First-principles data

Crystal, Symmetry, Case, Theory, Remark, Hole mass (harmonic mean over directions) [m_e]
monoclinic Mg2As2O7, "C2/m, No. 12", on the lattice of Mg2Ta2O7, r2SCAN, doubtful, 1.879